compound & theory & V-H distance (new bond in the first product) [Å] & V-H Mayer bond order (new bond in the first product) & Hirshfeld charge on the V in the first product [e] & Si-Cl distance (new bond in the second product) [Å] & Si-Cl Mayer bond order (new bond in the second product) & Hirshfeld charge on the Si in the second product [e] \\
\hline
exchange reaction VCl₄(g) + SiH₂Cl₂(g) → VHCl₃(g) + SiHCl₃(g) & ωB97X-D3(BJ) & 1.58 & 0.96 & 0.35 & 2.03 & 1.22 & 0.35 \\